DFT results

Calculations on LiEu3N2 in P-3m1 with r²SCAN+U yield a divalent-to-trivalent valence transition energy of -0.01 eV per ion and a relative volume decrease for the 2+ → 3+ valence transition of 12.9 %.